{"compound": "(112̄0)-oriented Mn₃CoSi₄ surface", "space_group": "#146", "system": "slab: large", "method": "BEEF-vdW, on RPBE's structures", "adsorption energy ΔE_N calculated with the BEEF-vdW functional [eV]": -0.34, "adsorption energy ΔE_O calculated with the BEEF-vdW functional [eV]": -0.98, "ΔE_N* − ΔE_O* from BEEF-vdW [eV]": 0.64}